{"formula": "Nb4AlC3", "sg": "P63/mmc", "xc": "revTPSS", "E_form [eV per atom]": -0.7}
{"formula": "chalcopyrite ZnGeAs2", "sg": "I-42d", "expt.": "formation enthalpy -0.19 eV/atom", "xc": "optB86b-vdW", "E_form [eV per atom]": -0.1}
{"formula": "LiEuPSe4", "sg": "Ama2", "xc": "BLYP", "remark": "it relaxed far from the starting structure", "E_form [eV per atom]": -0.9}
{"formula": "1T-NiTe2", "expt.": "formation enthalpy -21 kcal/mol (298 K)", "xc": "vdW-DF-cx", "E_form [eV per atom]": -0.2}
{"formula": "Cs2AgBiBr6", "sg": "Fm-3m", "xc": "HSE06, corrected for spin-orbit coupling", "E_form [eV per atom]": -1.2}
{"formula": "gamma'-MoC", "expt.": "MoC (phase not stated): formation enthalpy -8.368 kJ/mol (298 K)", "xc": "BLYP", "E_form [eV per atom]": 0.2}
{"formula": "YNiC2", "sg": "No. 38", "xc": "rev-vdW-DF2", "E_form [eV per atom]": -0.4}
{"formula": "zinc-blende BeSe", "sg": "F-43m", "xc": "LDA", "E_form [eV per atom]": -0.8}
{"formula": "cubic CaTiO3", "expt.": "CaTiO3 (orthorhombic perovskite, Pnma): formation enthalpy -1660.6 kJ/mol (298 K)", "xc": "rVV10", "E_form [eV per atom]": -3.3}
{"formula": "orthorhombic Ba2SiO4", "expt.": "formation enthalpy -2287.8 kJ/mol (298 K)", "xc": "optB88-vdW", "E_form [eV per atom]": -3.3}
{"formula": "C40 CrSi2", "sg": "No. 180", "expt.": "formation enthalpy -80 kJ/mol (298 K)", "xc": "LDA", "E_form [eV per atom]": -0.5}
{"formula": "BaH2", "sg": "No. 62", "expt.": "formation enthalpy -171.1 kJ/mol (298 K)", "xc": "PBE+D3", "E_form [eV per atom]": -0.6}
{"formula": "cubic VO", "expt.": "formation enthalpy -418 kJ/mol (298 K)", "xc": "PET-OMATPES (a learned potential that was trained on r2SCAN), at its own relaxed structure and not DFT's", "E_form [eV per atom]": -2.0}
{"formula": "BaGa2Ge2O8", "sg": "No. 14", "xc": "PBE+D3", "E_form [eV per atom]": -2.0}
{"formula": "ZnTe", "sg": "No. 216", "expt.": "formation enthalpy -120 kJ/mol (zincblende (B3), 298 K)", "xc": "r²SCAN", "E_form [eV per atom]": -0.6}
{"formula": "PbFCl-type SrClF", "xc": "MS2", "E_form [eV per atom]": -3.3}